Q: What does HSE06+D3 give for ordered Hg0.5Cd1.5GeS4 (P-4, No. 81)?
A: The net magnetic moment μ is 0.0 Bohr magnetons per atom.